Computed values

With DFT-HSE06, we obtain for ZrNb3CN3 (P3m1) an electronic DOS in a window of about ±0.4 eV centered on the Fermi energy of 0.308 states/eV per atom.
With DFT-r2SCAN, we obtain for ZrSe (P63/mmc) an electronic DOS in a window of about ±0.4 eV centered on the Fermi energy of 0.373 states/eV per atom.
Calculations on NiGaSn$_2$O$_6$ (R3) with BLYP yield an electronic DOS in a window of about ±0.4 eV centered on the Fermi energy of 0.247 states/eV per atom, a spin polarisation in the vicinity of the Fermi level of -73.91 % and a highest spin moment of any atom of 1.355 μ_B.
With r²SCAN+SOC, we obtain for Ba$_4$SrAu$_5$ (P4/mmm) an electronic DOS in a window of about ±0.4 eV centered on the Fermi energy of 0.678 states/eV per atom.
Calculations on a neutral O vacancy in Sc4CNO2 (I4/mmm) (40-atom cell) with DFT-r2SCAN yield an electronic DOS in a window of about ±0.4 eV centered on the Fermi energy of 0.209 states/eV per atom.
Calculations on an Ir atom occupying a Ru lattice site (IrRu) (next to 4 Al, 6 Ru and 4 Ta) in TaRu$_5$Al$_4$ (P4/mmm) (sublattice concentration 1/20) with HSEsol yield an electronic DOS in a window of about ±0.4 eV centered on the Fermi energy of 0.346 states/eV per atom.
Calculations on La4In2O (I4/mmm) with r²SCAN+D3(BJ) yield an electronic DOS in a window of about ±0.4 eV centered on the Fermi energy of 0.784 states/eV per atom.
Calculations on Ta$_4$CrMo$_5$C$_4$N$_6$ (P3m1) (pair in the far arrangement) with DFT-PBEsol yield an electronic DOS in a window of about ±0.4 eV centered on the Fermi energy of 0.263 states/eV per atom.